Calculated properties

## Y2Au [Pnma]
DFT-r2SCAN results
critical temperature for superconductivity with Coulomb parameter μ* = 0.10: 0.83 K
critical temperature for superconductivity with Coulomb parameter μ* = 0.16: 0.18 K